Computed values

According to a collision-limit estimate on CCSD(T)//PBE0-D3(BJ), the gas-phase reaction Mg(NEt2)2 → Mg(NEt2) + NEt2 (remark: not checked against measurements) has a log₁₀ of the upper-bound high-pressure-limit rate coefficient in s⁻¹ at 200 °C of -14.4, a log₁₀ of the upper-bound high-pressure-limit rate coefficient in s⁻¹ at 300 °C of -8.5 and a log₁₀ of the upper-bound high-pressure-limit rate coefficient in s⁻¹ at 400 °C of -4.3.

According to HSE06 on r²SCAN+rVV10 geometries, Sc_Al–V_N complex at the 180° (11-20) domain wall in wurtzite AlN (the armchair inversion boundary, charge +1, defect at (0.333, 0.667, 0) and (-0.333, 0.333, 0) of the non-polar parent's cell, one defect per 107 Å² of wall, wall moving held flat) (remark: not checked against measurements) has an energy barrier for moving the defect-free domain wall over the same wall area of 2.017 eV.

At the PBE0-D3(BJ) on r²SCAN+rVV10 geometries level, the reaction Hf-O + NH3 → Hf-NH2 + H-O of one molecule with one Hf-O bond in HfO2 glass (at one 2.25 Å bond picked as typical, with the attacked Hf bonded to 6 O, and the leaving O to 3 Hf at angles of 106° and 140° to the bond) (remark: barely checked against measurements; a learned potential made the glass; other bonds change too; probably about 0.2 eV too low, to judge by coupled cluster on molecules; the search is unsure in glasses with a metal; includes the molecule's move from another atom, where it may react more easily; the attacked bond doesn't fully break) shows an E_TS − E(lowest state of the molecule beside the bond) of 1.84 eV.

At the r2SCAN meta-GGA level, Ga2O3 (C2/m, #12) (β-gallia-type structure, axes b < c < a, β = 104°, in biaxial tension in (010), equal strains in the plane, free along its normal) (remark: past the first instability in r2SCAN) shows an in-plane Cauchy stress (σ_1 + σ_2)/2 under 14% biaxial strain of 22.9 GPa and an in-plane Cauchy stress (σ_1 + σ_2)/2 under 16% biaxial strain of 23.3 GPa.